Computed values

BaCaFeN2 (space group C2/m) by BEEF-vdW -> density of electronic states g(E) within roughly 0.2 eV on either side of the Fermi level 0.257 states/eV per atom, electron spin polarization in an energy window around EF 62.27 %, highest spin magnetic moment among all atomic sites 1.490 μB
TaNiGa (space group P-62m) by r²SCAN -> density of electronic states g(E) within roughly 0.2 eV on either side of the Fermi level 0.420 states/eV per atom